First-principles data

| Formula | Symmetry | Case | Functional | Remark | Result |
|---|---|---|---|---|---|
| C3 Ta2 V1 | Immm | - | DFT (PBEsol) | - | lowest zone-center optical phonon frequency (negative if imaginary) 143.6 cm-1 |
| tetrataenite (NiFe) | - | neutral Ni-on-Fe antisite defect (NiFe), 32-atom cell, Fe-rich | r2SCAN+rVV10 | doubtful: it includes the strain energy of another functional's geometry | formation enthalpy 0.2 eV |
| Mg2SSe | R3m | neutral Se-on-S antisite (site 2 of 2), 32-atom cell, from the pure elements | SevenNet-0 (machine-learned potential) | - | formation enthalpy 0.3 eV |
| In2SeS | Pmn21 | (100) surface, 6.1 Å film | DFT (PBEsol) | - | computed lowest direct bandgap 0.747 eV |
| Al6 Ni1 Rh2 Ru3 | C2/m | neutral Al-on-Ru antisite defect (AlRu) (8-fold site), 24-atom cell | DFT (PBE) | - | average nearest-neighbor outward relaxation at the defect site 0.114 angstrom; displacement d_max of the most displaced host atom 0.126 angstrom |
| ZnIn2Te2Se2 | Fmm2 | - | HSE06@PBE | doubtful: the step to a band edge, which was taken from another method's bands, may not hold here | computed band gap 1.1 eV |
| Sn2GePb | P3m1 | (11-20) surface, 9.2 Å film | PET-OMat-S (machine-learned potential) | - | γ_surf 0.3 J/m^2 |
| Cd2 S1 Se3 Zn2 | Pm | - | MACE-MPA-0 (machine-learned potential) | - | ΔHf -0.7 eV/atom |